{"formula": "wurtzite-structure AlN with 25% of its cation sites occupied by Sc", "case": "(0001) film at -1% biaxial strain, one quasi-random Al36Sc12N48 cell, single domain", "xc": "LDA", "remark": "not checked against measurements", "piezoelectric constant e33 [C/m²]": 2.15, "piezoelectric constant e31 [C/m²]": -0.80, "piezoelectric constant e15 [C/m²]": -0.36, "piezoelectric constant e31,f of a clamped film [C/m²]": -1.96}
{"formula": "substitutional Mn on the Al site at the Σ5 (310)[001] symmetric tilt grain boundary in L1₂-ordered Al3Sc", "case": "substituting on the most open Al site, one solute atom per 1.06 nm²", "xc": "r2SCAN", "remark": "not checked against measurements", "segregation energy from a substitutional site in bulk Al3Sc (negative if bound) [eV]": -0.06}
{"formula": "amorphous In-Ga-Zn-O (In:Ga:Zn = 1:3:6)", "case": "O atom (bonded to 1 In, 1 Ga and 2 Zn at 1.86 to 2.36 Å), defect-free, quenched sample 4", "xc": "LAK on r2SCAN geometries", "remark": "such values missed their lab check; a learned potential made the glass; the sign means little, as η is near 1", "quadrupole coupling C_Q of ¹⁷O [MHz]": 1.68}
{"formula": "β-Si3N4(0001) with 6.0 × 10¹⁴ cm⁻² OH and 6.0 × 10¹⁴ cm⁻² NH", "case": "reaction O-H* + RuCp2 → O-Ru(C5H5)* + CpH (RuCp2 = bis(cyclopentadienyl)ruthenium), 1.50 nm² cell", "xc": "rev-vdW-DF2//r2SCAN+rVV10", "remark": "r2SCAN+rVV10 missed its lab check on barriers; the slab has a lower form", "activation barrier (from the adsorbed state) [eV]": 1.70, "transition-state energy (relative to the separated reactants) [eV]": 1.15}
{"formula": "gaseous La(SMe)3", "case": "name: tris(methanethiolato)lanthanum", "xc": "ωB97M-V//ωB97X-D3(BJ)", "La 5d share of the extra electron's orbital in the relaxed anion [%]": 46, "La 6s share of the extra electron's orbital in the relaxed anion [%]": 38, "share of the extra electron's orbital in the relaxed anion that lies outside the free atoms' occupied shells [%]": 13, "root-mean-square radius of the extra electron's orbital in the relaxed anion [Å]": 2.5}
{"formula": "hawleyite (cadmium sulfide)", "case": "Zn_{i}, with the pure elements as reservoirs", "xc": "HSE06", "remark": "a lower state may be missing; not checked against measurements", "formation energy with Fermi level in mid gap [eV]": -0.06, "most stable charge with Fermi level in mid gap [e]": 2, "formation energy with Fermi level at valence band top (charge +2) [eV]": -2.16}
{"formula": "NiAl", "sg": "Pm-3m", "case": "Si migration by the vacancy mechanism, on Al's site, paired with a vacancy of Al", "xc": "RPBE on r2SCAN geometries", "remark": "not checked against measurements", "solute-vacancy binding energy (positive if they attract) [eV]": 0.10}
{"formula": "low-density a-InGaZnO4 (ρ = 4.75 g/cm³)", "case": "O atom (bonded to 2 Ga; to 3 Ga without the defect; 2.38 Å from the defect) at an O vacancy (charge 0; the missing O was bonded to 1 In and 2 Ga; nearest metals In at 1.6 Å, Ga at 1.6 Å, Ga at 2.5 Å, Ga at 3.3 Å and Ga at 3.6 Å)", "xc": "HSE06 on r2SCAN geometries", "remark": "such values missed their lab check; a learned potential made the glass; includes a lasting rearrangement of the glass", "quadrupole coupling C_Q of ¹⁷O [MHz]": 4.98}
{"formula": "an isolated pair of neutral Be and Cd atoms", "case": "lowest electronic state found, positive if the Cd end is positive", "xc": "scalar-relativistic r2SCAN", "dipole moment (1.5 Å apart) [D]": 0.87, "dipole moment (1.6 Å apart) [D]": 0.92, "dipole moment (1.8 Å apart) [D]": 1.00, "dipole moment (2 Å apart) [D]": 0.47, "dipole moment (2.2 Å apart) [D]": 0.44, "dipole moment (2.4 Å apart) [D]": 0.45}
{"formula": "Si dopant on the Hf site at the 180° (110) domain wall in orthorhombic Pca2_1 HfO2", "case": "with the tetragonal pattern reversed and the polar layers in register, charge 0, defect at (0, 0, 0) of the non-polar parent's cell, one defect per 73 Å² of wall", "xc": "PBEsol on r2SCAN+rVV10 geometries", "remark": "not checked against measurements", "size of its energy difference between the two domains [eV]": 0.001}
{"formula": "YPd2Al", "sg": "#194", "case": "r2SCAN structure", "xc": "PBEsol", "mean Fermi velocity [×10⁵ m/s]": 6.01}
{"formula": "reaction Si2H6* → 2 SiH3* on Si-terminated tetragonal MoSi2(112) precovered with 16.9 Si per nm²", "case": "1.24 nm² cell", "xc": "rev-vdW-DF2", "remark": "this method missed its lab check on clean surfaces' barriers; the layer has a lower arrangement that the search missed; the surface itself rearranges; counts from the reactant's rearranged layer", "energy of the transition state relative to the gas-phase reactant [eV]": 0.38, "energy of the transition state less that on the clean surface, both relative to the gas [eV]": 0.20}
{"formula": "polar orthorhombic (Pca21) HfO2 with Al on 18.8% of the cation sites and compensating vacancies on 4.69% of the O sites", "case": "stress-free, one quasi-random Hf26Al6O61 cell, single domain, axis 1 the long one and 3 along the polarization as counted from fluorite", "xc": "PBEsol", "remark": "not checked against measurements; the polar phase is strongly distorted", "piezoelectric constant d33,f of a clamped film (along c) [pm/V]": -14.86}
{"formula": "the fifth transition state in the aqueous cleavage of the Ge-O bond of Ge(OH)F2-OGe(OH)3 (a cluster model of GeO2) by H3PO4", "case": "3 further explicit waters, etchant at 1 mol/L, associative path; at this point: Ge-O breaks", "xc": "B3LYP-D4/C-PCM", "Ge-O distance (bond to the leaving group) [Å]": 2.869, "magnitude of the imaginary frequency [cm-1]": 41}
{"formula": "a vacancy of Pt in free-standing monolayer 1T-PtS2", "xc": "dielectric-dependent range-separated hybrid r2SCAN", "remark": "such values missed their lab check", "transition level above valence band (0/-1) [eV]": 2.42, "transition level below conduction band (0/-1) [eV]": 0.74, "transition level relative to the vacuum level (0/-1) [eV]": -4.84}
{"formula": "gas-phase dissociation CF3CF=CH2⁺ → CH2CFCF2⁺ + F", "case": "parent molecule: 2,3,3,3-tetrafluoropropene", "xc": "ωB97M-V//ωB97X-D3(BJ)", "remark": "not checked against measurements", "dissociation energy at 0 K [eV]": 2.38}